Calculated properties

crystal	space group	case	method	remark	result
Ti2ZrN3	P-3m1	neutral zirconium antisite on the titanium site (ZrTi), 24 atoms per supercell	PBEsol	-	electronic DOS in a window of about ±0.4 eV centered on the Fermi energy 0.357 states/eV per atom
Zr2SiGe3	Cm	-	PBE	-	electronic DOS in a window of about ±0.4 eV centered on the Fermi energy 0.268 states/eV per atom
Co4Rh	Immm	-	r²SCAN+rVV10	-	electronic DOS in a window of about ±0.4 eV centered on the Fermi energy 0.834 states/eV per atom; spin polarization ratio near the Fermi energy -62.61 %; highest spin moment of any atom 1.963 Bohr magnetons
MnP-type PdGe	Pnma	-	PBEsol	-	electronic DOS in a window of about ±0.4 eV centered on the Fermi energy 0.273 states/eV per atom
Mg3Li2Au	P-3m1	-	PBE	-	electronic DOS in a window of about ±0.4 eV centered on the Fermi energy 0.310 states/eV per atom
CaNi4PbSi2	P-6m2	neutral Pb vacancy, 32-atom cell	PBE	-	electronic DOS in a window of about ±0.4 eV centered on the Fermi energy 0.597 states/eV per atom
WNbSe3Te	P3m1	neutral copper interstitial defect (Cu(i)), 24 atoms per supercell	PBE	-	electronic DOS in a window of about ±0.4 eV centered on the Fermi energy 0.390 states/eV per atom
TaS2	-	selenium atom occupying a sulfur lattice site (SeS) in a sheet, 1/24 substitution	rev-vdW-DF2	-	electronic DOS in a window of about ±0.4 eV centered on the Fermi energy 0.456 states/eV per atom
WGeSi	I4mm	aluminum atom occupying a germanium lattice site (AlGe), 1/9 substitution	AM05	-	electronic DOS in a window of about ±0.4 eV centered on the Fermi energy 0.216 states/eV per atom
PbGaIn2Sr2	P3m1	gold atom occupying a gallium lattice site (AuGa), 1/4 substitution	PBE+D3	-	electronic DOS in a window of about ±0.4 eV centered on the Fermi energy 0.364 states/eV per atom
MoNb3O8	-	ultrathin sheet	optB88-vdW	doubtful	electronic DOS in a window of about ±0.4 eV centered on the Fermi energy 0.464 states/eV per atom
WTiMo2Te8	Pmm2	neutral Ti-on-Mo antisite (site 1 of 2), 24-atom cell	LDA	-	electronic DOS in a window of about ±0.4 eV centered on the Fermi energy 0.654 states/eV per atom
SnSi2CGe2	P1	gallium atom occupying a tin lattice site (GaSn) (next to 2 C and 2 Ge), 1/6 substitution	LDA	-	electronic DOS in a window of about ±0.4 eV centered on the Fermi energy 0.132 states/eV per atom
PbVO3	P4mm	-	r²SCAN	-	electronic DOS in a window of about ±0.4 eV centered on the Fermi energy 0.091 states/eV per atom; spin polarization ratio near the Fermi energy 99.86 %; highest spin moment of any atom 0.712 Bohr magnetons
Hf4C3	Fmmm	-	PBE	-	electronic DOS in a window of about ±0.4 eV centered on the Fermi energy 0.349 states/eV per atom
Cu2NF	P-4m2	oxygen atom occupying a fluorine lattice site (OF), O doping level: 12.5%	RPBE+D3	-	electronic DOS in a window of about ±0.4 eV centered on the Fermi energy 0.376 states/eV per atom
In3NPAs	P3m1	neutral vacant arsenic site (VAs), 24 atoms per supercell	PBE	-	electronic DOS in a window of about ±0.4 eV centered on the Fermi energy 0.174 states/eV per atom
B1 InN	-	lead atom occupying an indium lattice site (PbIn), 1/16 substitution	PBE	-	electronic DOS in a window of about ±0.4 eV centered on the Fermi energy 0.067 states/eV per atom
NbSiC2	P63mc	Ta substituting for Nb, 1 in 8	PBE	-	electronic DOS in a window of about ±0.4 eV centered on the Fermi energy 0.398 states/eV per atom
Si2CGe	Pmm2	-	r²SCAN	-	electronic DOS in a window of about ±0.4 eV centered on the Fermi energy 0.078 states/eV per atom
Ir3In	Pm-3m	Zn substituting for In, 1 in 8	BLYP	-	electronic DOS in a window of about ±0.4 eV centered on the Fermi energy 0.993 states/eV per atom
Sn2CuAgNi4	R-3m	-	r²SCAN	-	electronic DOS in a window of about ±0.4 eV centered on the Fermi energy 0.549 states/eV per atom
WMo	Cmme	neutral N interstitial, under -1.6% of biaxial strain in the (001) plane ({110} on the underlying cubic axes), 36-atom cell	PBEsol	-	electronic DOS in a window of about ±0.4 eV centered on the Fermi energy 0.562 states/eV per atom
WTaTe4	P-6m2	neutral vacant tungsten site (VW), 24 atoms per supercell	rev-vdW-DF2	-	electronic DOS in a window of about ±0.4 eV centered on the Fermi energy 0.692 states/eV per atom